DFT results

compound, symmetry, system, functional, remark, result
Sc3NiGa3Ge2, P-62m, -, MACE-MPA-0 (machine-learned potential), without LO-TO splitting, ω_max(Γ) 227 cm-1
SnCdNa2Se4, "I-4, No. 82", -, MACE-MPA-0 (machine-learned potential), doubtful: it relaxed to a cell whose proportions differ from the given one's by over 8%, G_Hill 7.42 GPa; Young's modulus (Voigt–Reuss–Hill average) 20.36 GPa; highest Γ-point phonon frequency of the simulation cell 221.4 cm-1; Voigt-Reuss-Hill Poisson ratio ν_VRH 0.373; polycrystalline longitudinal sound velocity 3.063 km s⁻¹; isotropic aggregate V_S 1.380 km s⁻¹
Ga2Ag3Sr, "P6/mmm, No. 191", -, rMS-RPBEl, -, formation energy -0.3 eV per atom
V2TiSrO8, "P-3m1, No. 164", started as P-3, DFT-HSE06, -, calculated minimum direct band gap 3.809 eV; relative total energy (P-3m1 phase taken as zero) 0.00 meV atom⁻¹